First-principles data

Formula	Symmetry	Case	measured	Method	Unit-cell parameter a [Å]	Cell length c [Å]	Mass density [g/cm^3]	Nearest-neighbor distance averaged over all atoms [Å]	Longest center-to-vertex distance in the F coordination polyhedron [Å]	Lattice strain perpendicular to the (001) planes [%]
tetragonal SnF4	I4/mmm, no. 139	ε_biax = -1.6% in the (001) plane	unstrained SnF4 (I4/mmm): density 4.78 g/cm³ (292 K); unstrained SnF4 (SnF4 type, I4/mmm): a = 4.048, c = 7.93 Å	r²SCAN+D3(BJ)	4.007	7.708	5.224	1.943	2.004	0.087